Computed values

When [Ba(C₂H₃O₂)(H₂O)₈]⁺ in aqueous solution (tricapped trigonal prismatic, singlet, ligand bound by 1 carboxyl O; ligand, in any protonation state: acetate) is calculated with ωB97M-V/SMD//B3LYP-D4 with no outer waters, the IAO charge on Ba is 1.82 e, the intrinsic atomic orbital (IAO) charge of the acetato ligand is -0.83 e, the average intrinsic atomic orbital (IAO) charge per coordinated water molecule is 0.00 e and the intrinsic atomic orbital (IAO) charge of the most positive hydrogen is 0.422 e.
When the neutral complex [Ba(NO₃)(OH)(H₂O)₇] in water (roughly tricapped trigonal prismatic, singlet, ligand bound by 1 O; ligand, in any protonation state: nitrate) is calculated with ωB97M-V/SMD//B3LYP-D4 with no outer waters, the IAO charge on Ba is 1.83 e, the IAO charge on the NO₃ ligand is -0.91 e, the average intrinsic atomic orbital (IAO) charge per coordinated water molecule is -0.05 e, the sum of IAO atomic charges over the OH ligand is -0.58 e and the intrinsic atomic orbital (IAO) charge of the most positive hydrogen is 0.425 e.
We ran ωB97M-V/SMD//B3LYP-D4 with no outer waters on [Ba(C₅H₇O₂)(H₂O)₇]⁺ in aqueous solution (distorted capped square antiprismatic, singlet, ligand bound by 2 carbonyl O; ligand, in any protonation state: acetylacetonate) and found that its IAO charge on Ba is 1.82 e, its intrinsic atomic orbital charge on the acetylacetonate ligand is -0.88 e, its average intrinsic atomic orbital (IAO) charge per coordinated water molecule is 0.01 e and its intrinsic atomic orbital (IAO) charge of the most positive hydrogen is 0.424 e.